Computed values

HSE06 gives the Li₃AcBi₂(112̄0) surface (space group P3̄m1) (9.5 Å slab) a calculated energy gap of 1.11 eV.
PBEsol predicts that Br substituting for F (next to 2 Cu) in CuHgF5 (space group P-1) (1 in 20) has a ΔE_sub of 1.73 eV.
r2SCAN predicts that ScZr₉Al₂ (space group P4/mmm) has a density of electronic states g(E) within roughly 0.4 eV on either side of the Fermi level of 1.031 states/eV per atom.
r2SCAN predicts that the point defect In_Sb in Sc₄CuC₂Sb (space group P6̄m2) (1 out of 4) has a ΔE_sub of 0.37 eV.
vdW-DF-cx gives ordered Rb₀.₅K₂.₅P (space group P3m1) (remark: doubtful: the gap is so narrow that the bands may be inverted) an electron effective mass m* of 0.12 m0.
r2SCAN predicts that ordered Sr₀.₂₅Ca₀.₇₅PdAg (space group Pmm2) has a S-wave velocity of the polycrystalline material of 2.069 km/s and an elastic Debye temperature θ_D of 252.1 K.
r2SCAN+rVV10 predicts that the point defect Cl_S (site 1 of 2) in SnPtS₂Te₂ (space group P3m1) (1 out of 8) has a density of electronic states g(E) within roughly 0.4 eV on either side of the Fermi level of 0.350 states/eV per atom.
HSE06 predicts that the Ca₂BiS(112̄0) surface (space group R3̄m) (8.0 Å slab) (remark: doubtful: it includes the strain energy of another functional's geometry) has a γ_surf of 0.67 J/m2.
r2SCAN predicts that the (010) surface of Pb5Se3Te2 (space group Immm) (9.4 Å film) has an electron affinity (EA) of 3.71 eV.
PBEsol predicts that a (001)-oriented film of Ag₄SnSe₅ (roughly 8 Å in thickness, outermost Sn sites occupied by Zr) has a mean nearest-neighbor separation of 2.654 Å, a vertical height h between the lowest and highest atoms of 5.925 Å and a substituent–host NN distance in the slab of 2.559 Å.
PBEsol gives the Ta₃Al(010) surface (space group Cmcm) (14.2 Å slab) a density of electronic states g(E) within roughly 0.2 eV on either side of the Fermi level of 0.797 states/eV per atom.
PBEsol+D4 predicts that Ba₃SiS₅ (space group P4̄3m) has a mean high-frequency relative permittivity of 4.749, a polarization-averaged long-wavelength refractive index of 2.179 and a birefringence (n_e − n_o) of 0.000.